Simulation summary

We ran r²SCAN on an In atom (bonded to 5 O and 1 H; to 5 O without the defect; 1.88 Å from the defect) at interstitial H (charge -1; as H on metal; nearest metals Zn at 1.6 Å, In at 1.9 Å, Zn at 2.9 Å, In at 3.1 Å and Ga at 3.2 Å) in a-InGaZnO₄ cooled at a rate of 270 × 10¹² K/s (remark: such values missed their lab check, which had only other elements; a learned potential made the glass; usually not the lowest form at this charge) and found that its ¹¹⁵In quadrupolar coupling constant C_Q is -215 MHz and its electric field gradient asymmetry parameter is 0.56.